First-principles data

Q: What does TASK give for interstitial H close to the interface of Al2O3 on the In-terminated (001) surface of InAs (7.1 Å into the InAs from interface 1, the upper cation-terminated (001) face of InAs against Al2O3, bonded to 1 As at charge +1, bonded to 1 In at charge -1) (remark: one site in one model; one charge is only metastable; the same calculation in HSE06 missed its lab check)?
A: The thermodynamic charge transition level ε(+1/0) referenced to the InAs valence band maximum is 1.32 eV.